Calculated properties

r2SCAN on HSE06 geometries gives Ti on In's site next to Zn on In's site in bixbyite In2O3 (Ia-3) (charge +1, spin 1/2, on the In site with 6 O at a mean 2.19 Å and the In site with 6 O at a mean 2.19 Å, about C1 symmetry, nucleus: In with 6 O at 2.15 to 2.26 Å, 2.26 Å from the atom with the most spin) (remark: a lower, rearranged state exists) a NQCC of ¹¹⁵In of 156 MHz and a Voronoi atomic spin population ρ of -0.005 electrons.